Simulation summary

The nitrogen-scandium pair (N_i–Sc_Al) in wurtzite AlN (net charge +2, electron spin 1/2, roughly Cs local symmetry) was studied in DFT-HSE06, where its net spin on all the Al atoms equals 0.07 electrons, its net spin on all the N atoms equals 0.91 electrons and its net spin on all the Sc atoms equals 0.02 electrons.
The hafnium-hafnium pair (Hf_Al–Hf_Al) in corundum (Al2O3) (net charge 0, total spin 1, approximate point group Ci) was studied in DD-PBE0 on HSE06 geometries (remark: the ground state is unsure), where its net spin on all the Al atoms equals 0.05 electrons, its net spin on all the Hf atoms equals 1.38 electrons and its net spin on all the O atoms equals 0.56 electrons.